{"formula": "amorphous In-Ga oxide (In:Ga = 1:1)", "case": "O atom (neighbours Ga at 1.82 Å (which has 4 O), Ga at 2.08 Å (4 O), In at 2.15 Å (6 O), In at 2.27 Å (6 O); 2.36 Å from the defect) at an O vacancy (charge 0; the missing O was bonded to 1 In and 2 Ga; nearest metals In at 1.5 Å, Ga at 1.8 Å, Ga at 2.5 Å, Ga at 3.0 Å and Ga at 3.6 Å)", "xc": "LAK ΔSCF on r²SCAN geometries", "remark": "not checked against measurements; a learned potential made the glass", "ΔEB(O 1s) with respect to the pristine-film O average [eV]": 0.37}
{"formula": "ZnO", "case": "Na incorporated on the Zn sublattice paired with Ag incorporated on the Zn sublattice (Na_Zn–Ag_Zn), charge 0, spin 1, about Cs symmetry, nucleus: Zn with 4 O at 1.95 to 2.01 Å, 3.25 Å from the atom with the most spin, mean of 2 alike", "xc": "HSE06", "remark": "the isotropic part lacks core polarization", "⁶⁷Zn isotropic hyperfine interaction A_iso [MHz]": -5.84, "⁶⁷Zn anisotropic hyperfine constant b (A∥ = a + 2b) [MHz]": -0.67}
{"formula": "rutile GeO2", "sg": "P42/mnm", "case": "S on O's site, neutral", "xc": "HSE06 (partly with r²SCAN force constants) + T-matrix", "remark": "not checked against measurements", "lowest resonant phonon-scattering frequency, sharp or broad, from the scattering phase shifts [THz]": 3.2}
{"formula": "Si–Si cleavage step in silicon wet etching by aqueous HF2⁻ with NH4⁺ (cluster model SiF3-SiH3)", "case": "3 additional explicit water molecules, 1 M preassociated etchant, associative pathway", "xc": "r²SCAN-D4/SMD//B3LYP-D4", "remark": "this method missed its lab check; the change with temperature is unreliable", "log10 of the per-bond transition state theory rate in s⁻¹ at 80 °C with 1 M preformed etchant complex": 4.9}
{"formula": "H/Si(001)-(2×1) (fully covered apart from the reacting sites)", "case": "band of the symmetric B-H stretch of BH2 bonded to two Si (one mode per cell) at the reacting site after the step BH3(g) → BH2* + H* (at neighbouring atoms of two dimers in one row (bare Si and bare Si)), lateral cell size 2.4 nm²", "xc": "rev-vdW-DF2", "remark": "not checked against measurements; the product may have lower forms", "infrared band strength per cell for out-of-plane polarisation [km/mol]": 4.0}
{"formula": "low-cristobalite SiO2 (101) facet terminated by single silanols at 4.9/nm²", "case": "O atom (in C4H13N2OSi; bonded to H and Si; accepting an H bond from O, donating an H bond to O) of the adsorbed product of the step O-SiH(NMe2)2* + H2O2 → O-Si(NMe2)2(OH)* + H2O (earlier: SiH(NMe2)3 binds at O-H and loses NMe2 as HNMe2), areal coverage of 0.61 per square nanometer", "xc": "PBEsol ΔSCF on r²SCAN+rVV10 geometries", "remark": "not checked against measurements; the product may have lower forms", "O 1s CLS vs. gaseous H2O2 (O site bonded to H and O) [eV]": -2.47}
{"formula": "GaEt3 adsorbed on bare θ-TaN(0001), ending in Ta", "case": "coverage 1.12 per nm², intact", "xc": "r²SCAN+rVV10", "remark": "this method missed its lab check; the surface is metastable, as it has a lower form; at best metastable, as a reacted form is lower in r2SCAN+rVV10", "energy of adsorption, negative when adsorption is favorable [eV]": -3.02}
{"formula": "single Ca atom on free-standing monolayer 1H-MoSe2 with a single Mo vacancy", "case": "saddle-point geometry for through-sheet diffusion", "xc": "r²SCAN+rVV10", "out-of-plane distance from the center plane of the sheet [Å]": 2.19, "net atomic charge of Ca from Bader analysis [e]": 1.46, "μ_Ca (Hirshfeld) [μ_B]": 0.01, "total magnetic moment [μ_B]": 2, "nearest-neighbour Ca–Se distance [Å]": 2.60, "energy required to deform the sheet [eV]": 1.72}
{"formula": "H abstraction from N2H4* forming NH2NH* and H* on Mo(321) functionalized with 1.8 acac per nm²", "case": "1.67 nm² cell, acac: acetylacetonate", "xc": "r²SCAN+rVV10//rev-vdW-DF2", "remark": "the same calculation in rev-vdW-DF2 missed its lab check on clean surfaces' barriers; the layer has a lower arrangement that the search missed; the clean surface's cell may differ in width", "transition-state destabilisation relative to the clean surface, both energies referenced to the gas (positive = less stable) [eV]": 0.02}
{"formula": "aqueous [Ba(C2H3O2)(OH)(H2O)4] complex", "case": "roughly capped trigonal prismatic, singlet, ligand bound by 2 carboxyl O; ligand, in any protonation state: acetate", "xc": "ωB97M-V/SMD//B3LYP-D4 with no outer waters", "Ba charge in Knizia's intrinsic atomic orbital scheme [e]": 1.85, "IAO charge on the ethanoate ligand [e]": -0.94, "average net charge per water ligand from IAO population analysis [e]": -0.05, "intrinsic atomic orbital (IAO) charge of the hydroxo ligand [e]": -0.72, "max q_IAO(H) [e]": 0.426}
{"formula": "bilayer of HfSSe (S-Hf-Se from the bottom) on GaSe with its upper layer shifted 5/6 of the cell's long diagonal from AbbA AbC stacking", "case": "sites lettered bottom to top, anions in capitals, strained to a common lattice, AbbA BcA at 1/3", "xc": "r²SCAN+rVV10", "remark": "not checked against measurements", "E − E(AbbA BcA) [meV per unit cell]": 45.48, "perpendicular distance between facing atomic planes of neighbouring layers [Å]": 3.523, "electrostatic potential of the top vacuum region relative to the bottom one [mV]": -120.6}
{"formula": "Al(dmap)(CH3)2 adsorbed on Al-terminated Ni2Al3(10-11)", "case": "dmap: 1-dimethylamino-2-propoxide", "xc": "rev-vdW-DF2", "nearest-neighbour distance from adsorbate Al to surface Al [Å]": 3.13, "minimum bond length from adsorbed-species oxygen to surface aluminum [Å]": 1.91, "largest Al-C bond length inside the adsorbate [Å]": 1.99, "maximum C–C bond distance in the adsorbate [Å]": 1.54, "intra-adsorbate Al–O bond length [Å]": 1.90, "intra-adsorbate C–O bond length [Å]": 1.46}
{"formula": "bare (10-10) surface of GaN", "case": "ordered monolayer of the phosphonic acid C12H27O3P (R-PO(OH)2 → RPO3H* + H*, R = dodecyl, H* on a surface anion), coverage 3.04 molecules nm⁻², 1 per surface cell", "xc": "rev-vdW-DF2", "remark": "this kind of calculation missed its lab check; such changes were mostly too negative; protons moved, so the layer isn't quite the equation's product", "vacuum level shift ΔE_vac on coating, excluding band bending [eV]": 0.47}
{"formula": "MgO", "case": "N incorporated on the O sublattice paired with N incorporated on the O sublattice (N_O–N_O), charge +2, spin 1, about D2h symmetry, nucleus: N with 1 N at 1.30 Å and 4 Mg at 2.03 to 2.32 Å, part of the defect and with the most spin, mean of 2 alike", "xc": "HSE06", "principal component of A(¹⁴N) with the smallest absolute value [MHz]": -12.6, "principal component of A(¹⁴N) with the second-largest magnitude [MHz]": 22.0, "¹⁴N HFC tensor principal value of greatest magnitude [MHz]": 22.4, "core-polarization contribution to the ¹⁴N isotropic hyperfine coupling constant [MHz]": -22.4}
{"formula": "amorphous 10:1:1 indium-gallium-zinc oxide", "case": "In atom (bonded to 6 O; 3.41 Å from the defect) at interstitial H (charge -1; as H on metal; nearest metals Zn at 1.8 Å, In at 1.9 Å, In at 2.9 Å, In at 3.3 Å and In at 3.4 Å)", "xc": "HSE06 on r²SCAN geometries", "remark": "such values missed their lab check, which had only other elements; a learned potential made the glass; the structure isn't a minimum in HSE06; usually not the lowest form at this charge", "¹¹⁵In quadrupole coupling C_Q (eQV_zz/h) [MHz]": -211}
{"formula": "O interstitial near where Al2O3 meets the (0001) face of Al0.25Ga0.75N", "case": "0.9 Å into the amorphous Al2O3 from interface 1, the Ga face, (0001), of Al0.25Ga0.75N against Al2O3, bonded to 3 Al at charge +1, bonded to 3 Al at charge -2, Fermi level at the VBM of Al0.25Ga0.75N, against O2 molecules", "xc": "HISS", "remark": "one site in one model; the defect moves or rebonds away from this site; its depth differs with its charge; not checked against measurements", "ΔEf, charge state +1 [eV]": -0.21}
{"formula": "the aqueous cleavage of the Si-O bond of SiH3-OH by HF", "case": "3 further explicit waters, etchant at 1 mol/L, associative path", "xc": "ωB97M-V/C-PCM//B3LYP-D4", "remark": "this method missed its lab check", "decadic logarithm of the Eyring–Polanyi rate per bond in s⁻¹ at 25 °C with etchant at 1 mol dm⁻³": 1.9}
{"formula": "the aqueous oxidation of the Si-Ge bond of Si(GeH3)(OH)2-GeH3 (a cluster model of SiGe) by H2O2", "case": "1 further explicit water, etchant at 1 mol/L, multistep oxidation", "xc": "ωB97M-V/SMD//B3LYP-D4", "remark": "this method missed its lab check; the change with temperature is unreliable; ωB97M-V's barriers for Ge and SiGe are far above those from measured etch rates", "effective activation Gibbs energy at 80 °C (maximum rise above the lowest preceding minimum, reactants included) [kJ/mol]": 116.3, "decadic logarithm of the Eyring–Polanyi rate per bond in s⁻¹ at 80 °C with etchant at 1 mol dm⁻³": -4.3}
{"formula": "HfZrO4", "sg": "Pc, monoclinic", "case": "W incorporated on the Hf sublattice paired with La incorporated on the Hf sublattice (W_Hf–La_Hf), polar orthorhombic phase, Hf and Zr in alternate (001) planes, charge +1, atom: Zr with 7 O at 2.01 to 2.30 Å, 3.5 Å from the defect", "xc": "r²SCAN", "ground-state partial charge on zirconium from Bader analysis [e]": 2.68, "change in Zr Bader charge relative to the perfect crystal [e]": 0.01}
{"formula": "diffusion of the interstitial N along the coincidence interface of Si-terminated NiSi2(111) with N-terminated TiN(111)", "case": "matched at 7:12 surface cells, rotated by 10.9°, TiN strained by -2.8% and -2.8%", "xc": "RPBE", "remark": "the same calculation in r2SCAN missed its lab check; an idealized interface", "ΔE_seg (reference: same defect in bulk NiSi2, negative = segregation favored) [eV]": -1.86}
{"formula": "ordinary As-As bond with an additional oxygen atom close to the interface between an Al2O3 overlayer and As-terminated In0.5Ga0.5As(001)", "case": "d = 1.2 Å into In0.5Ga0.5As, interface 1: upper As-term. In0.5Ga0.5As(001)/Al2O3", "xc": "HISS", "remark": "one site in one model; includes a wider rearrangement of the stack; not checked against measurements", "energy released on binding a free O atom, with the defect in charge state 0 both before and after [eV]": 5.01}
{"formula": "monoclinic (P21/c) Hf0.25Zr0.75O2 with La on 12.5% of the cation sites and compensating vacancies on 3.12% of the O sites", "case": "stress-free, one quasi-random Zr21Hf7La4O62 cell", "xc": "HSE06", "mean static relative permittivity at constant strain": 20.1, "smallest principal component of the clamped static dielectric tensor": 17.5, "middle principal static relative permittivity at fixed strain": 20.5, "largest eigenvalue of the static dielectric tensor at fixed strain": 22.2}
{"formula": "4H-SiC", "sg": "P63mc, hexagonal", "case": "H interstitial defect paired with vanadium incorporated on the Si sublattice, 4H polytype, charge -1, nearly C3v symmetry, atom: the defect's H, with 1 V and 3 Si as neighbours", "xc": "r²SCAN", "Einstein frequency along the stiffest axis (all other atoms fixed) [1/cm]": 1762, "single-atom vibrational frequency along the axis of intermediate stiffness with all other atoms frozen [1/cm]": 1215, "Einstein wavenumber along the softest principal axis (all other atoms fixed) [1/cm]": 1180}
{"formula": "gaseous Zr(NHMe)(NMe2)3⁺", "case": "doublet, cation of: tris(dimethylamido)(methylamido)zirconium", "xc": "ωB97X-D3(BJ)", "ZPE correction [eV]": 8.156}
{"formula": "amorphous 1:3:2 indium-gallium-zinc oxide", "case": "O atom (of those within 4 Å) whose 1s level changes most at an O vacancy holding one H (charge -1; with two electrons trapped on metals)", "xc": "r²SCAN ΔSCF", "remark": "not checked against measurements; a learned potential made the glass; some sites may ionize in a larger cell; some sites aren't minima in HSE06; some sites include a lasting rearrangement of the glass; most sites are probably less stable than at charge +1", "1σ spread of the O 1s core-level binding-energy shift over 26 sites [eV]": 0.42}
{"formula": "amorphous GaZnO_x (Ga/Zn = 2/1)", "case": "O atom (bonded to 3 Ga; 3.74 Å from the defect) at an O vacancy (charge 0; the missing O was bonded to 2 Ga and 1 Zn; nearest metals Ga at 1.6 Å, Zn at 1.8 Å, Ga at 2.3 Å, Ga at 2.5 Å and Zn at 3.4 Å)", "xc": "HSE06 on r²SCAN geometries", "remark": "such values missed their lab check; a learned potential made the glass", "nuclear quadrupole coupling constant C_Q of ¹⁷O [MHz]": 6.05}
{"formula": "bare tetragonal SrTiO3(001), TiO2-ended", "case": "ordered monolayer of the phosphonic acid C4H11O3P (R-PO(OH)2 → RPO3H* + H*, R = butyl, H* on a surface anion), coverage 2.2 molecules nm⁻², 2 per surface cell", "xc": "BEEF-vdW on rev-vdW-DF2 geometries", "remark": "not checked against measurements", "average reaction energy per adsorbate (uncoated surface and gas as reference, negative = favourable) [eV]": -2.94}
{"formula": "aqueous reaction of water with the SiO2 model cluster Si(OSiH3)(OH)2-OSiH3 that breaks the Si–O bond", "case": "no extra explicit H2O, [etchant] = 1 M, associative mechanism", "xc": "ωB97M-V/C-PCM//B3LYP-D4", "remark": "this method missed its lab check", "Gibbs free energy of the reactant complex relative to the separated reactants at 25 °C [kJ/mol]": 8.3, "free energy of the Si–O bond-forming transition state TS1 relative to the isolated reactants at 25 °C [kJ/mol]": 104.6, "relative Gibbs energy of the intermediate adduct (25 °C, separated reactants taken as zero) [kJ/mol]": 97.7, "G(TS2) − G(separated reactants) for Si–O bond breaking with H transfer at 25 °C [kJ/mol]": 141.6, "product-complex free energy at 25 °C, referenced to the free reactants [kJ/mol]": 32.6}
{"formula": "fluorinated Y2O3(111) surface of the bixbyite phase at a F coverage of 3.1 nm⁻²", "case": "reaction Y(OCH3)* + F* + CH3OH(g) → Y(OCH3)2* + HF(g) at a top Y atom (originally bonded to 3 O and 3 F), lateral cell area of 1.94 nm²", "xc": "HSE06-D3(BJ)//r²SCAN+rVV10", "remark": "not checked against measurements", "reaction energy of ligand uptake [eV]": 0.48}
{"formula": "gaseous Mg(CF3)Cl", "case": "name: chloro(trifluoromethyl)magnesium", "xc": "binary-encounter-Bethe (BEB) theory on G0W0 levels//ωB97X-D3(BJ)", "remark": "not checked against measurements", "peak position of the electron-impact ionization cross section [eV]": 86}
{"formula": "anatase TiO2 (I41/amd) doped with Cl on 0.781% of the O sites (4.6×10²⁰ cm⁻³)", "case": "periodic charge-neutral dopants, lattice of the undoped crystal from r2SCAN, site point group m, no spin-orbit coupling", "xc": "LAK on r²SCAN geometries", "remark": "not checked against measurements", "calculated undoped band-gap energy Eg0 [eV]": 2.740}
{"formula": "initially adsorbate-free p(2×2) buckled-dimer Si0.5Ge0.5(100), bearing 4.9 adsorbed H atoms per nm²", "case": "removal of one surface atom as SiH4(g), lateral cell area of 1.23 nm²", "xc": "rev-vdW-DF2//r²SCAN+rVV10", "remark": "not checked against measurements; an upper bound; one random arrangement of the alloy", "E_removal (easiest site found, any ligands from the surface) [eV]": 3.37}